DFT results

Ti₀.₅Mg₀.₅B₂ (space group P6/mmm), random substitutional alloy / r²SCAN / ΔE_mix 58.9 meV atom⁻¹ / solid-solution interaction parameter W 0.707 eV per shared site / density 3.56 g/cm^3 / departure of the cell volume from Vegard's law (positive if larger) -0.5 %
PbS (lead sulphide) (space group Pnma), (1 0 0) surface plane, S termination above Pb, from the bulk band edges / HSE06 / EA 3.54 eV; vs expt.: PbS (Fm-3m): electron affinity = 4.6 eV (300 K)
Al₂Se₃ (aluminium selenide) (space group Cc), Al_Se, site 4a at 0.15 0.25 0.89, in the growth that favours it most / r2SCAN+rVV10 with HSE06 band edges (remark: further charges may be stable) / defect formation energy at the valence band maximum (q = +3) -0.23 eV / defect formation energy at the valence band maximum (q = +2) 0.21 eV / defect formation energy at the valence band maximum (q = +1) 0.93 eV / defect formation energy at the valence band maximum (q = 0) 2.26 eV / defect formation energy at the valence band maximum (q = -1) 3.90 eV / defect formation energy at the valence band maximum (q = -2) 7.17 eV
CuWO₄ (copper(II) tungstate) (space group P1̄), (0 1 1̄) surface plane, O termination above Cu, from the bulk band edges / r²SCAN / VBM depth below vacuum 6.56 eV
Zr₆CuTe₂ (zirconium copper telluride) (space group P6̄2m), (101̄0) surface plane, Zr termination above Te / r²SCAN / electron work function 3.60 eV
CaLaCo₄B₄ (calcium lanthanum cobalt boride) (space group P4/mmm), dilute limit of Al doping / r²SCAN (remark: it replaces B) / dissolution energy at saturation 1.26 eV / solute relaxation volume 7.1 Å³ per solute atom
MgBeSn₂As₄ (magnesium beryllium tin arsenide) (space group I4̄) / r2SCAN+rVV10 / computed direct band gap with SOC 0.82 eV
In₂AgSbTe₂ (space group Cmc2₁), C_Sb, in the growth that favours it most / r2SCAN+rVV10 with HSE06 band edges / energy of defect formation with the Fermi level at the gap centre 3.33 eV